- Ba-doped, O-deficient tetragonal ZrO₂ (P42/nmc) with Ba on 6.25% of cation sites and compensating vacancies on 3.12% of O sites, zero external stress, random alloy modelled by one Zr₃₀Ba₂O₆₂ SQS: r²SCAN (remark: the same calculation in r2SCAN+rVV10 missed its lab check; the tetragonal cell is distorted, and is tetragonal only on average) E − E_Pca2_1 -8.6 meV per formula unit
- a-In–Ga–Zn–O with cation ratio In:Ga:Zn = 5:1:3, Zn atom (bonded to 4 O; to 5 O without the defect; 3.55 Å from the defect) at interstitial H (charge -1; as H on metal; nearest metals Zn at 1.7 Å, In at 1.9 Å, In at 2.9 Å, Zn at 3.1 Å and In at 3.5 Å): HSE06 on r2SCAN geometries (remark: such values missed their lab check; a learned potential made the glass; usually not the lowest form at this charge; includes a lasting rearrangement of the glass) ⁶⁷Zn quadrupolar coupling constant C_Q 34.1 MHz
- Si(100)-(2×1), with one H on each dimer atom, reaction Hacac → C5H8O2* (in which the surface's Si-Si bond parts; Hacac = acetylacetone (enol)), 1.18 nm² cell: r2SCAN+rVV10 (remark: this method missed its lab check on barriers) activation energy Ea referenced to the adsorbed state 1.44 eV, transition-state energy relative to the separated reactants 1.06 eV
- Mo2CoB2 (Immm): TASK (remark: not checked against measurements) AFS (sum of spin-up and spin-down) 29.0 Å⁻², average carrier speed at the Fermi level 4.06 ×10⁵ m/s, density of states at the Fermi level 0.504 states/(eV atom)